silver mercury vanadium oxide AgHgVO4 [Pnma, No. 62] / DFT (r2SCAN) / crystallographic density D_x 7.05 g/cc / atomization energy per atom 4.20 eV/atom
AsO6TeTl [P-31c, No. 163] / DFT (r2SCAN) / crystallographic density D_x 5.99 g/cc / energy relative to the most stable decomposition products -13 meV per atom / atomization energy per atom 3.84 eV/atom
magnesium scandium nitride Mg3ScN3 [R-3, No. 148] / DFT (r2SCAN) / crystallographic density D_x 3.12 g/cc / energy relative to the most stable decomposition products 206 meV per atom / atomization energy per atom 4.44 eV/atom
BF7Sn2 [Pnma, No. 62] / r2SCAN+rVV10 / crystallographic density D_x 4.15 g/cc / energy relative to the most stable decomposition products -7 meV per atom / atomization energy per atom 4.68 eV/atom